Calculated properties

When SrCrTi(PO4)3 (R3c) is calculated with r2SCAN+U, the volume is 13 Å³/atom. When Ca2Ge3NbPt4 (P-4m2) is calculated with DFT (r2SCAN), the volume is 19 Å³/atom.